Simulation summary

MnMoO4 in I41/a by r2SCAN => energy of formation -2.11 eV per atom [measured: MnMoO4 (C2/m): formation enthalpy = -290.7 kcal/mol, or -2.101 eV/atom (298 K)]